Computed values

[HISS] CsCl-type RuSi (space group Pm-3m) (remark: without LO-TO splitting): highest phonon wavenumber at q = 0 (without LO–TO splitting) = 234 cm^-1
[optB88-vdW] L12 ZrPt3 (space group Pm-3m) (remark: without LO-TO splitting): highest phonon wavenumber at q = 0 (without LO–TO splitting) = 166 cm^-1
[DFT (r2SCAN)] CaMo2O5 (space group P2_1/m, no. 11), +3% biaxial strain in (100), no Poisson relaxation (remark: without LO-TO splitting): highest phonon wavenumber at q = 0 (without LO–TO splitting) = 832 cm^-1
[DFT-LDA] IrSnTe4 (space group C2/m) (remark: without LO-TO splitting): highest phonon wavenumber at q = 0 (without LO–TO splitting) = 179 cm^-1
[hybrid DFT (HSE06)] Pb2SSe (space group I4_1/amd, no. 141), 2 GPa (remark: without LO-TO splitting): highest phonon wavenumber at q = 0 (without LO–TO splitting) = 185 cm^-1
[DFT (r2SCAN)] CuAl (space group Pm-3m, no. 221), under biaxial strain of +1.6% in the (001) plane (remark: without LO-TO splitting): highest phonon wavenumber at q = 0 (without LO–TO splitting) = 266 cm^-1
[DFT (PBEsol)] Ta3Ag (space group Pm-3n, no. 223) (remark: without LO-TO splitting): highest phonon wavenumber at q = 0 (without LO–TO splitting) = 222 cm^-1
[DFT (PBEsol)] TaCuSi2 (space group P4/nmm, no. 129), in the unit cell of HfCuSi2 (remark: without LO-TO splitting): highest phonon wavenumber at q = 0 (without LO–TO splitting) = 337 cm^-1